Simulation summary

Within r2SCAN, a substitutional Al impurity at the Ga site in GaN (gallium nitride) (energetically preferred configuration in each charge state) (remark: not checked against measurements) is found to have a relaxation volume in charge state 0 of -2.0 Å³, a formation energy sensitivity to equibiaxial tensile strain in the (001) plane for the defect with charge 0, ∂E_form/∂ε of 34 meV/% and a strain coefficient of the formation energy for uniaxial stress along [100], tension positive, charge state q = 0 of 11 meV/%.
Diffusion of interstitial H in B1 CTi (path: the lowest for long-range travel) was studied in PBEsol (remark: a doubtful electronic state; not checked against measurements), where its migration barrier equals 0.36 eV, its ΔV_m (> 0 if the migration barrier rises under compression) equals -1.0 Å³, its biaxial strain sensitivity of the activation energy for migration, (001) plane, tension positive equals 26 meV/% and its dE_m/dε (uniaxial stress ∥ [100], tensile ε > 0) equals 11 meV/%.
the gas-phase DEA reaction MoClBr2 + e⁻ → MoClBr + Br⁻ was studied in B2GP-PLYP-D3(BJ)//ωB97X-D3(BJ) (remark: not checked against measurements), where its thermodynamic threshold (T = 0 K) equals 0.19 eV.
the reaction MoO2Br2* → MoO2Br* + Br* on Mo(110) precovered with 5.3 H per nm² (1.12 nm² cell) was studied in harmonic transition-state theory on optB88-vdW//rev-vdW-DF2 (remark: the same calculation in rev-vdW-DF2 missed its lab check on clean surfaces' barriers; may be too fast, as any rise to the separated fragments isn't counted), where its log10(reaction probability per collision from the gas) at 300 °C, site blocking by the layer ignored equals 0.0.
A loss peak (mostly the Si-H stretch of SiH bonded to Ge and two Si) in the infrared difference spectrum (after less before, reacting groups only, field normal to the surface, 20 cm-1 line width) of the step GeH3* → GeH* + H2(g) (at two bonded surface atoms (Ge-GeH3 and Ge-H)) on Si(110) covered with hydrogen except at the reacting site (cell area 1.3 nm²) was studied in r2SCAN+rVV10 (remark: the product may have lower forms), where its harmonic frequency ω equals 2149 cm-1.
the reaction Al(iPr-amd)* → Al* + iPr-amd* on Al/Co-terminated CoAl(110) (iPr-amd: N,N'-diisopropylacetamidinate) was studied in r2SCAN+rVV10//rev-vdW-DF2 (remark: the same calculation in rev-vdW-DF2 missed its lab check; the program warned about an electronic state; DFT didn't follow the whole path; the slab's lower magnetic state isn't used), where its E_a from the adsorbed reactant equals 2.15 eV.
Within harmonic transition-state theory on RPBE//rev-vdW-DF2, the reaction Ir(CH2CHCHCH2)(Cp)* + O* → Ir(CH2CHCHCH2)* + cyclo[CH(O)CHCHCHCH]* on Ir(211) (remark: the barrier may be far too high, as the path may not begin at the reactant's lowest pose; DFT didn't follow the whole path) is found to have a log10 of the forward rate constant in s⁻¹ at 200 °C, per site at unit coverages of -27.6, a log10 of the forward rate constant in s⁻¹ at 300 °C, per site at unit coverages of -20.6, a log10 of the forward rate constant in s⁻¹ at 400 °C, per site at unit coverages of -15.6 and a log10 of the reverse rate coefficient in s⁻¹ per surface site at 300 °C, for unit coverages of the reacting species of -30.7.
Within harmonic transition-state theory on RPBE//rev-vdW-DF2, the reaction SiH3F* → SiH3* + F* on Ru/Si-terminated CsCl-type RuSi(110) (remark: it probably has a faster way to split) is found to have a base-10 logarithm of the forward reaction rate constant in s⁻¹ at 200 °C of 0.9, a base-10 logarithm of the forward reaction rate constant in s⁻¹ at 300 °C of 3.0, a base-10 logarithm of the forward reaction rate constant in s⁻¹ at 400 °C of 4.4, a log10 of the reverse rate coefficient in s⁻¹ per surface site at 300 °C, for unit coverages of the reacting species of 7.6 and a log10 of the reactive sticking coefficient at 300 °C of -4.8.